compound & symmetry & case & method & remark & Q (V_W mechanism, equilibrium, W-rich, from the most stable site) [eV] & equilibrium activation energy for diffusion by the C vacancy mechanism, relative to its most stable site (W-rich limit) [eV] & equilibrium activation energy for diffusion by the W vacancy mechanism, relative to its most stable site (C-rich limit) [eV] & Q (V_C mechanism, equilibrium, C-rich, from the most stable site) [eV] \\
\hline
tungsten carbide (WC) & P$\bar{6}$m2, hexagonal & manganese impurity atoms dissolved, Δμ$_i$ ≤ 0 and vacancy E$_f$ ≥ 0 as the only bounds on the rich limits, no limits from other compounds & r2SCAN & this method missed its lab check & 9.94 & 9.13 & 9.48 & 10.51 \\